w-AlN, (Vac_N + C_N) complex, charge-state-specific ground-state geometry
functional: HSE
remark: not checked against measurements
Ω_rel for q = +1 with E_F at the valence-band maximum: 6.2 Å3
defect relaxation volume in charge state +1 at E_F = E_CBM: 13.2 Å3
biaxial strain coefficient of the formation energy ((001) plane, tensile strain positive) in charge state +1, Fermi energy at the valence-band maximum: -95 meV/%
strain derivative of the defect formation energy for uniaxial stress along [100] (tensile strain positive), charge state +1, E_F at the VBM, minimum over defect orientations: -38 meV/%
max ∂E_form/∂ε for [100] uniaxial stress, tension positive, maximum taken over orientations, charge state q = +1, ε_F = VBM: -25 meV/%

anatase TiO₂ (I4₁/amd), (N_O + Al_Ti) complex, charge-state-specific ground-state geometry
functional: r²SCAN
remark: not checked against measurements
Ω_rel for q = +1 with E_F at the valence-band maximum: 9.0 Å3
defect relaxation volume in charge state +1 at E_F = E_CBM: 8.5 Å3

non-crystalline InGaZnO₄, O atom (of a hydroxyl; neighbours In at 2.15 Å (which has 6 O), In at 2.25 Å (6 O), In at 2.51 Å (6 O); H at 0.991 Å; 0.99 Å from the defect) at interstitial H (charge +1; as a hydroxyl; nearest metals In at 2.5 Å, In at 2.7 Å, Ga at 2.7 Å, Ga at 2.9 Å and In at 3.1 Å), 1 eV smearing, energy calibration from the experimental ZnO peak position
functional: LAK with a full core hole on r²SCAN geometries
remark: such values missed their lab check; a learned potential made the glass
X-ray absorption onset E_onset at the O K edge (0.25 Mb criterion): 533.59 eV
centre of gravity of the oxygen K-edge X-ray absorption spectrum over 528–548 eV: 538.97 eV
position of the 1st of 3 absorption peaks at the O K edge: 535.3 eV
position of the 2nd of 3 oxygen K-edge absorption peaks: 537.5 eV
O K-edge absorption peak energy (3rd of 3 peaks): 539.3 eV

clean TiN(100) surface, surface Ti atom (bonded to 5 N, and to O of the adsorbate; 0.1 Å below the adsorbate-free surface's top heavy atom; one of 2 alike) beside intact adsorbed CF3COOH, surface coverage 0.86 nm⁻²
functional: PBEsol ΔSCF on r²SCAN+rVV10 geometries
remark: its lab check passed, but had no case like this; its calibration, in a metal, may not carry over; at best metastable, as a reacted form is lower
Ti 2p3/2 core-level binding energy relative to E_F (calibrated against one experimental peak): 454.80 eV

asymmetric 48.2° grain boundary (5 -7 1)/(-1 -1 1) (Σ15) in fluorite PtAl2
functional: RPBE
remark: not checked against measurements
GB energy: 0.73 J/m2

gaseous Ru(Me-amd)2, name: bis(N,N'-dimethylacetamidinato)ruthenium
functional: PBE0-D3(BJ)//ωB97X-D3(BJ)
remark: not checked against measurements; a ground state's spin is unsure
adiabatic ionisation potential (AIP): 6.00 eV

one N atom replacing one O atom in amorphous In-Ga-Zn oxide (In:Ga:Zn atomic ratio 5:1:6), O site, d(O–Zn) = 1.94, 1.97, 2.03 Å and d(O–In) = 2.10 Å in the defect-free cell
functional: HSE
remark: a learned potential made the glass; not checked against measurements, and a related check on crystals missed; the RPA puts such levels lower in energy; one site in one model
(−/+) level's depth below the conduction band minimum: 0.40 eV

Ir (Fm-3m), defect pair formed by two off-centre O-on-Ir substitutionals, 108-site supercell, 5.82 Å apart, on lattice sites 4.72 Å apart, sharing no host neighbours, each O beside 3 Ir
functional: r²SCAN
remark: this method missed its lab check on indium's pairs in Cu and Ag; may include binding to the vacancy beside O; the interaction reaches far, so further shells and periodic images may matter
binding energy of the complex (positive if association is favoured): 0.080 eV

isolated system of one neutral carbon atom and one neutral manganese atom, state: lowest found, energy reference: free atoms
functional: scalar-relativistic Hartree-Fock
remark: not checked against measurements
E_int at R = 0.1 Å: 10773.2 eV
E_int at R = 0.125 Å: 7528.6 eV
E_int at R = 0.15 Å: 5507.0 eV
E_int at R = 0.2 Å: 3177.1 eV
E_int at R = 0.25 Å: 1963.2 eV
E_int at R = 0.3 Å: 1287.0 eV

electron-induced dipolar dissociation of gaseous WCl₂(OH) into Cl⁻ and WCl(OH)⁺
functional: ωB97M-V//ωB97X-D3(BJ)
remark: not checked against measurements
E_th (thermochemical, 0 K): 8.25 eV

amorphous mixed oxide of indium, gallium and zinc in the atomic proportions 3:1:2, O atom (bonded to 2 In, 1 Ga and 1 Zn; 3.76 Å from the defect) at interstitial H (charge +1; as a hydroxyl; nearest metals In at 2.4 Å, In at 2.6 Å, In at 2.8 Å, In at 2.9 Å and In at 3.4 Å)
functional: r²SCAN
remark: such values missed their lab check; a learned potential made the glass; the sign means little, as η is near 1
¹⁷O quadrupolar coupling constant C_Q: -1.21 MHz
quadrupole asymmetry parameter η: 0.94

polar o-phase (Pca21) HfO₂ (011) film with 8 layers of metal ions and vacuum on both sides, polar axis along c, 1 H₂O adsorbed on each surface and 1 H⁺ transferred from the positive to the negative surface per 37 Å² cell
functional: r²SCAN+rVV10
remark: not checked against measurements
projection of the mid-slab polar displacement onto its bulk direction, normalized by the bulk magnitude: 106 %
magnitude of the lateral cation–anion polar displacement at the film's mid-thickness: 0.214 Å
cation off-centering with respect to the anion sublattice in the middle of the film, toward the positive face: 0.219 Å

Mo (Im-3m), Hᵢ, at 1 bar H₂, assuming no compound formation
functional: r²SCAN+rVV10 on rescaled r²SCAN geometries
log10 of the equilibrium concentration of dissolved H in atoms per host atom at 100 °C: -11.5
log10 of the equilibrium concentration of dissolved H in atoms per host atom at 400 °C: -7.7
log10 of the equilibrium concentration of dissolved H in atoms per host atom at 800 °C: -5.9

hydroxylated α-Al₂O₃(0001) (15.3 bridging OH/nm²), band of the O-H stretch of weakly hydrogen-bonded OH bonded to two Al (3 modes per cell) at the reacting site after the step O-H* + HfCl4 → O-HfCl3* + HCl, 1.4 nm² surface cell
functional: rev-vdW-DF2
remark: such values missed their lab check in r2SCAN+rVV10; the product may have lower forms
intensity-weighted ⟨ν̃_harm⟩: 3572 1/cm

the gas-phase dissociative electron attachment e⁻ + NbS2 → NbS⁻ + S
functional: CCSD(T)//ωB97X-D3(BJ)
remark: not checked against measurements; a ground state's spin is unsure
E_th (thermochemical, 0 K): 3.73 eV

MoSe₂ (3 layers, stacking AbA/CaC/AbA), stacking notation starts at the bottom, capitals mark anions
functional: optB86b-vdW
remark: not checked against measurements
van der Waals gap between the facing atomic planes of layers 1 and 2 from the bottom: 3.171 Å
van der Waals gap between the facing atomic planes of layers 2 and 3 from the bottom: 3.171 Å